DFT results

In2NP (P-3m1, trigonal) by DFT (PBEsol) -> ΔEf 0.3 eV per atom